Computed values

At the r²SCAN level, LaPd$_{6}$Al (space group P4/mmm) shows a magnitude of C$_{Q}$(Al) of 2.34 MHz and a position of the highest-frequency peak in the aluminum NQR spectrum of 0.702 MHz. At the r²SCAN level, Rb2TcH9 (space group P-62m) shows a shear modulus μ of 7.2 GPa, a Young modulus of 18.9 GPa, a Poisson's coefficient ν of 0.31, a D$_{calc}$ of 2.81 g cm⁻³, a bulk modulus under hydrostatic loading of 16.9 GPa and a universal elastic anisotropy (A$_{U}$) of 0.05. According to r²SCAN, the terbium erbium nitride Tb2ErN3 (space group P-3m1, trigonal) has an electron effective mass of 0.18 m₀. According to r²SCAN, Co2PdPtSi2 (space group P4mm) has an E$_{f}$ of -0.5 eV atom⁻¹.